Task: estimate the r2SCAN meta-GGA result for Cs2LiTaO4 (No. 36).
Answer: compression modulus 32 GPa

Q: What does r2SCAN+rVV10 give for Ba4AgAs (R-3m)?
A: The calculated band gap is 0.0 eV.

Q: What does r2SCAN, intrinsic part, bands filled at 300 K give for ordered NiSb0.5As0.5 (No. 187)?
A: The spin-Hall conductivity (SHC) at the r²SCAN level is 1 ħ/e S/cm.

Task: estimate the r2SCAN with the coupling to phonons result for HfTaN2 (No. 57).
Answer: linear specific heat coefficient at the r2SCAN level 3.82 mJ/(mol K²)

Task: estimate the r2SCAN+rVV10 result for PbAl2P2Te2S8 (No. 1).
Answer: crystallographic density D_x 3.30 g cm⁻³ and energy of cohesion 3.67 eV atom⁻¹

Task: estimate the r2SCAN+U result for Cu2HgO2(20-1) (No. 12).
Answer: ionisation energy 5.2 eV

Q: What does r2SCAN+rVV10 give for ZnIn3As3Te (No. 160)?
A: The E_f is -0.4 eV atom⁻¹.

Q: What does the Boltzmann equation for a metal (on r2SCAN's electron-phonon coupling, with PBEsol's spin-orbit correction) give for ditantalum silicide (Ta2Si) (No. 140) (spin-orbit: if heavy)?
A: The intrinsic (phonon-limited) resistivity ρ_e-ph at T = 300 K (r²SCAN plus SOC correction, if any) is 39.48 μΩ-cm, the ρ_ph(300 K) along the best-conducting direction (r2SCAN, SOC-corrected where applicable) is 30.51 μΩ-cm, the ratio of worst-direction to best-direction resistivity in r2SCAN, after any SOC correction is 1.52, the electron MFP at 300 K (r²SCAN, incl. SOC correction if any) is 6.6 nm, the τ_Drude (300 K, r2SCAN, SOC-corrected where applicable) is 14.5 fs and the r2SCAN resistivity of a square wire of width 8 nm at 300 K, including any spin-orbit correction is 46.6 μΩ-cm.

Task: estimate the PET-MAD, by classical dynamics result for NaLi2BaYCd2Sb4 (No. 11) (element: Li, temperature: 600, vacancies: 2).
Answer: log10 of the Li tracer diffusion coefficient (or its upper bound) at 600 K with 2% Li vacancies, from MD with a universal interatomic potential -6.26 cm²/s and log₁₀ of the MD-simulated 600 K Li ionic conductivity σ (Li vacancy fraction 2%, universal MLIP, may be an upper limit) -1.82 S/cm

Q: What does r2SCAN+rVV10 give for ZnBe3Te4 (No. 215) (temperature: 300)?
A: The lattice contribution to the c-axis thermal conductivity at 300 K from Boltzmann transport theory at the r2SCAN level is 26.03 W/(m·K).

Q: What does r2SCAN meta-GGA give for Zn2InPN4 (No. 31)?
A: The compression modulus is 180 GPa.

Q: What does PBE0 give for Lu4Hf3O12 (No. 2)?
A: The calculated smallest direct gap is 6.84 eV, the crystallographic density D_x is 9.88 g cm⁻³ and the formation energy ΔE_cp relative to the most competing phases is 6 meV per atom.

Task: estimate the r2SCAN meta-GGA result for HfNb4N (P4/nmm).
Answer: elastic shear modulus 39 GPa and Young's modulus E 110 GPa

Task: estimate the r2SCAN meta-GGA result for Tl2Cd3Te4 (No. 72).
Answer: net spin moment 0.0 μ_B/atom

Q: What does r2SCAN meta-GGA give for Ca2PdH4(001) (No. 62)?
A: The surface energy is 0.7 J m-2.

Task: estimate the r2SCAN meta-GGA result for CsW3Br3Cl4 (No. 146).
Answer: compression modulus 7 GPa